At the r²SCAN + SOC level, ordered Ba0.5Ca0.5Te2 (P4/nbm) shows a SOC-induced valence-band spin splitting of 0.00 meV, a coefficient α of the SOC-induced valence-band spin splitting of 0.00 eV Å, a conduction-band spin splitting of 0.00 meV and a spin-splitting coefficient α_CB of 0.00 eV Å. According to r²SCAN + SOC, K2Na2ThO4 (C2/m) has a SOC-induced valence-band spin splitting of 0.00 meV, a coefficient α of the SOC-induced valence-band spin splitting of 0.00 eV Å, a conduction-band spin splitting of 0.00 meV and a spin-splitting coefficient α_CB of 0.00 eV Å. At the r²SCAN + SOC level, RbAg2IrCl6 (R-3) shows a SOC-induced valence-band spin splitting of 0.00 meV, a coefficient α of the SOC-induced valence-band spin splitting of 0.00 eV Å, a conduction-band spin splitting of 0.00 meV and a spin-splitting coefficient α_CB of 0.00 eV Å. According to r²SCAN + SOC, RbNaS (P4/nmm) has a SOC-induced valence-band spin splitting of 0.00 meV, a coefficient α of the SOC-induced valence-band spin splitting of 0.00 eV Å, a conduction-band spin splitting of 0.00 meV and a spin-splitting coefficient α_CB of 0.00 eV Å. According to r²SCAN + SOC, TlSbH2F8 (C2/m) has a SOC-induced valence-band spin splitting of 0.00 meV, a coefficient α of the SOC-induced valence-band spin splitting of 0.00 eV Å, a conduction-band spin splitting of 0.00 meV and a spin-splitting coefficient α_CB of 0.00 eV Å. At the r²SCAN + SOC level, MoO2IBr (Cc) shows a SOC-induced valence-band spin splitting of 4 meV, a coefficient α of the SOC-induced valence-band spin splitting of 0.18 eV Å and a conduction-band spin splitting of 42 meV. At the r²SCAN + SOC level, C11H5N3O4 (P-1) shows a SOC-induced valence-band spin splitting of 0.00 meV, a coefficient α of the SOC-induced valence-band spin splitting of 0.00 eV Å, a conduction-band spin splitting of 0.00 meV and a spin-splitting coefficient α_CB of 0.00 eV Å. At the r²SCAN + SOC level, C10H7F2MnO2 (P-1) shows a SOC-induced valence-band spin splitting of 0.00 meV, a coefficient α of the SOC-induced valence-band spin splitting of 0.00 eV Å, a conduction-band spin splitting of 0.00 meV and a spin-splitting coefficient α_CB of 0.00 eV Å. According to r²SCAN + SOC, aluminium monotelluride (AlTe) (R3m) has a SOC-induced valence-band spin splitting of 0.00 meV, a conduction-band spin splitting of 0.00 meV and a spin-splitting coefficient α_CB of 0.19 eV Å. According to r²SCAN + SOC, Tl3LaY2Te6 (C2/m) has a SOC-induced valence-band spin splitting of 0.00 meV, a coefficient α of the SOC-induced valence-band spin splitting of 0.00 eV Å, a conduction-band spin splitting of 0.00 meV and a spin-splitting coefficient α_CB of 0.00 eV Å. At the r²SCAN + SOC level, RbScO2 (R-3m) shows a SOC-induced valence-band spin splitting of 0.00 meV, a coefficient α of the SOC-induced valence-band spin splitting of 0.00 eV Å, a conduction-band spin splitting of 0.00 meV and a spin-splitting coefficient α_CB of 0.00 eV Å. At the r²SCAN + SOC level, BiSnF7 (P21/c) shows a SOC-induced valence-band spin splitting of 0.00 meV, a coefficient α of the SOC-induced valence-band spin splitting of 0.00 eV Å, a conduction-band spin splitting of 0.00 meV and a spin-splitting coefficient α_CB of 0.00 eV Å.